DFT results

Crystal & Symmetry & Theory & Drude plasma frequency [eV] \\
\hline
SrCaN & R3m & r2SCAN, from the optical spectrum & 2.71 \\